Computed values

Calculations on MoSi2-type PdTi₂ (under biaxial strain of -1.5% in the (110) plane) with WC yield an average DOS within approximately ±0.2 eV of the Fermi level of 0.619 states/eV per atom and an average Fermi velocity of 4.184 10⁵ m/s. With HSEsol, we obtain for Rh₃W [P6₃/mmc] an average DOS within approximately ±0.2 eV of the Fermi level of 0.547 states/eV per atom. Calculations on Hf₂YN₃ [P3̄m1] (uniaxial strain ∥ [0001]: +2%) with WC yield an average DOS within approximately ±0.2 eV of the Fermi level of 0.263 states/eV per atom. Calculations on HgRh₂Nb [I4/mmm] (under biaxial strain of +2% in the (001) plane) with DFT (r2SCAN) yield an average DOS within approximately ±0.2 eV of the Fermi level of 0.402 states/eV per atom, an average Fermi velocity of 5.408 10⁵ m/s, a strain energy of 8.193 meV/atom and a ⟨σ∥⟩ (tension positive) of 3.879 GPa. With DFT (PBEsol), we obtain for BaLaCuO4 [I4mm] an average DOS within approximately ±0.2 eV of the Fermi level of 0.263 states/eV per atom. Calculations on Cu₃AgPd₂ [P4/mmm] with WC yield an average DOS within approximately ±0.2 eV of the Fermi level of 0.251 states/eV per atom. Calculations on TiSe2 [P63mc] with DFT (r2SCAN) yield an average DOS within approximately ±0.2 eV of the Fermi level of 0.263 states/eV per atom. With hybrid DFT (HSE06), we obtain for Nb₃TaC₂N₂ [P3m1] an average DOS within approximately ±0.2 eV of the Fermi level of 0.394 states/eV per atom. With SOGGA, we obtain for LaNiAl3 [I4mm] an average DOS within approximately ±0.2 eV of the Fermi level of 0.581 states/eV per atom, a G_VRH of 51.38 GPa, an E_VRH of 130.3 GPa, a C11 of 166.2 GPa, a C12 of 39.52 GPa and a C13 of 72.26 GPa. With HSE12, we obtain for MoCrTa₄Ti₄ [P1̄] (under biaxial strain of -3.6% in the (001) plane) an average DOS within approximately ±0.2 eV of the Fermi level of 0.727 states/eV per atom, a strain energy of 39.76 meV/atom and a ⟨σ∥⟩ (tension positive) of -10.95 GPa. Calculations on Pt₃Cu [P4/mmm] with r²SCAN+SOC (remark: doubtful) yield an average DOS within approximately ±0.2 eV of the Fermi level of 1.224 states/eV per atom and an average Fermi velocity of 3.314 10⁵ m/s. Calculations on SnGe [Pmma] (at p = 4 GPa) with LAK yield an average DOS within approximately ±0.2 eV of the Fermi level of 0.029 states/eV per atom. With hybrid DFT (HSE06), we obtain for L12 LiAu₃ (constrained to the Au₃Cu lattice) an average DOS within approximately ±0.2 eV of the Fermi level of 0.293 states/eV per atom and an average Fermi velocity of 8.636 10⁵ m/s. Calculations on AgY [Cmcm] with AM05 yield an average DOS within approximately ±0.2 eV of the Fermi level of 0.920 states/eV per atom and an average Fermi velocity of 2.766 10⁵ m/s. Calculations on CuPdLaY [F4̄3m] (constrained to the YScPdCu lattice) with optB88-vdW yield an average DOS within approximately ±0.2 eV of the Fermi level of 0.787 states/eV per atom and an average Fermi velocity of 4.093 10⁵ m/s. With DFT (PBEsol), we obtain for B2 AlIr (uniaxial strain ∥ [001]: -0.75%) an average DOS within approximately ±0.2 eV of the Fermi level of 0.284 states/eV per atom, an average Fermi velocity of 3.500 10⁵ m/s, a strain energy of 0.632 meV/atom and a stress along the uniaxial loading direction (positive for tension) of -2.075 GPa.